Simulation summary

Formula, Symmetry, Functional, Result
monoclinic C12H9Cl2N5OZn2, #15, r²SCAN+rVV10, abs(CQ) for O 6.49 MHz; highest-frequency O NQR line 1.76 MHz; EFG Vzz (Cl) 11.1 ×10²¹ V/m²; EFG asymmetry parameter η at the Cl site 0.13; abs(CQ) for Cl 22.0 MHz; highest-frequency Cl NQR line 11.0 MHz
trigonal CaIrO6Pt, #163, r2SCAN meta-GGA, bulk modulus B 110 GPa
tetragonal NbRu5Ti4, #123, r2SCAN meta-GGA, calculated bandgap 0.00 eV
tetragonal InSbZr, #129, r²SCAN+rVV10, Fermi-level DOS projected onto Zr 4d orbitals (per eV per Zr atom) 0.55; Fermi-level DOS projected onto In 5s orbitals (per eV per In atom) 0.091; Fermi-level DOS projected onto In 5p orbitals (per eV per In atom) 0.36; Fermi-level DOS projected onto Sb 5s orbitals (per eV per Sb atom) 0.044; Fermi-level DOS projected onto Sb 5p orbitals (per eV per Sb atom) 0.15
monoclinic HgIn4SeTe2, #10, r²SCAN+rVV10, DOS(EF) (with SOC) 0.38 per eV per atom
trigonal GeMg2Rh3, #164, r2SCAN meta-GGA, optical absorption per unit volume of a small spherical particle in water between 400 and 700 nm 17 μm²/μm³; optical absorption per unit volume of a small spherical particle in water between 700 and 1350 nm 6.1 μm²/μm³
hexagonal Al2Bi2Cl8Cu2S3, #176, r²SCAN+rVV10, bulk modulus 23.9 GPa
tetragonal CuGa2Rh4Y, #123, r2SCAN meta-GGA, bulk modulus B 177 GPa